GaSiSe (R3̄m) by r2SCAN+rVV10 shifted to the HSE06 gap -> ordinary-ray index of refraction at a wavelength of 589 nm 3.14, index of refraction along c at a wavelength of 589 nm 3.20